Computed values

| crystal | space group | theory | formation energy [eV per atom] |
|---|---|---|---|
| Ba2MgRh4Sb3 | P-4m2 | r²SCAN | -0.74 |
| ZnCu3Rb2F12 | R-3m, #166 | r²SCAN | -2.23 |
| NbAg6F12 | R-3, #148 | r²SCAN | -1.87 |
| inverse perovskite Ba3GeO | Pnma, #62 | r2SCAN+rVV10 | -1.56 |
| PtAuSn2 | P-3m1 | r²SCAN | -0.36 |
| C13H16O3Si | Cc, #9 | r2SCAN+rVV10 | -0.23 |
| Ni5Nb(PO4)6 | R3 | r2SCAN+U | -2.03 |
| Zn7Cu2Pd2 | Imm2, #44 | r²SCAN | -0.24 |